Crystal  System  Theory  Average distance between the defect H atom and 4 neighboring Y atoms [Å]  Total spin magnetic moment [μ_B]
cubic yttrium sesquioxide  Zr_Y–H_i complex, C1-symmetric defect with net charge 0  r²SCAN  2.315  0